At the r²SCAN level, BiNb12Sn3 (Pmmm) shows a ⟨ε_2^inter⟩ (800–2500 nm) of 44.
At the r²SCAN level, STe2Zr8 (C2/m) shows a ⟨ε_2^inter⟩ (800–2500 nm) of 40.
At the r²SCAN level, S2SiY3 (P-3m1) shows a ⟨ε_2^inter⟩ (800–2500 nm) of 8.5.
At the r²SCAN level, MoZn3Zr4 (P4/mmm) shows a ⟨ε_2^inter⟩ (800–2500 nm) of 34.
According to r²SCAN, ZrNiZn (P-62m) has a ⟨ε_2^inter⟩ (800–2500 nm) of 34.
According to r²SCAN, Ni2RhZn (I4/mmm) has a ⟨ε_2^inter⟩ (800–2500 nm) of 45.
At the r²SCAN level, Ti2Rh3Ir3 (Pm) shows a ⟨ε_2^inter⟩ (800–2500 nm) of 40.
At the r²SCAN level, Si6TiW2 (C222) shows a ⟨ε_2^inter⟩ (800–2500 nm) of 18.